Calculated properties

formula & symmetry & system & method & remark & specific surface energy [J/m2] \\
\hline
SSe₃Zr₂ & Pm & (102) facet & r2SCAN+rVV10 & - & 0.41 \\
CaGe₃Mg₂Ni & C2/m & (101̄) facet, ISPIN = 1 & r2SCAN & - & 0.79 \\
Ca₆O₈Sn & Fm3̄m & (210) facet & r2SCAN & - & 1.29 \\
Cs₂HfTe₃ & C2/c & (100) facet & r2SCAN & - & 0.16 \\
antiperovskite Y3TlC & Pm-3m & (210) surface & r2SCAN & - & 1.54 \\
I₄NaSb & P2/c & (100) facet & r2SCAN+rVV10 & - & 0.09 \\
HgInNa & Pnma & (100) facet & r2SCAN & - & 0.50 \\
As₂La₃Se & Immm & (010) facet & r2SCAN & - & 0.63 \\
AsMgPSn & I2₁2₁2₁ & (012) facet & r2SCAN+rVV10 & - & 0.86 \\
Sr3Sc2Ge3O12 & Ia-3d & (211) surface & r2SCAN & - & 1.66 \\
In2SiO5 & Pnnm & (010) surface & r2SCAN & - & 1.05 \\
HoRuSi₂ & P2₁/m & (010) facet & r2SCAN & - & 1.62 \\
MgSe₄Zn₃ & I4̄2m & (110) facet & r2SCAN & - & 0.45 \\
Ge₂STe & Pm & (010) facet & r2SCAN+rVV10 & - & 0.43 \\
Co₂InZr₂ & P4/mbm & (110) facet & r2SCAN & - & 1.87 \\
Fe5B2 & C2/c & (311) surface & r2SCAN+rVV10 & - & 2.99 \\
Ni₇PdSn₈ & P1̄ & (010) facet, ISPIN = 1 & r2SCAN & - & 1.13 \\
O₁₂OsSm₆ & R3̄ & (213̄1) facet & r2SCAN & - & 0.95 \\
Ba₃NiO₄ & R3̄c & (112̄0) facet & r2SCAN & - & 0.76 \\
AuSi & P6₃/mmc & (0001) facet & r2SCAN & perhaps lowered by a distortion & 0.39 \\
stannite Cu2CdSnS4 & I-42m & (001) surface & r2SCAN & may be polar & 1.03 \\
Cu₂Se₂SnTe₂Zn & C2 & (201̄) facet & r2SCAN+rVV10 & - & 0.53 \\
Zr5Sb3O & P63/mcm & (0001) surface & r2SCAN & - & 1.17 \\
Mo6Fe11C5 & C2/m & (201) surface & r2SCAN & - & 2.51 \\
HgSb₄Sn₂Zn & I4̄ & (211) facet & r2SCAN+rVV10 & - & 0.57 \\
Be₃Ta₂Zn & P6₃/mmc & (112̄2) facet & r2SCAN+rVV10 & - & 3.01 \\
GaNb₅Sb₂ & I4/mcm & (411) facet & r2SCAN & - & 1.80 \\
L12 niobium trialuminide & - & (111) facet & r2SCAN & - & 0.86 \\
BeHgTe₂ & I4̄2d & (102) facet & r2SCAN & - & 0.26 \\
O₇Sc₂Zr₂ & C2/m & (021) facet & r2SCAN & - & 1.00 \\
Li₂Mg₁₅Sr₂ & R3̄m & (0001) facet & r2SCAN & - & 0.71 \\
Sc3SiN & Cmcm & (130) surface & r2SCAN & - & 1.29 \\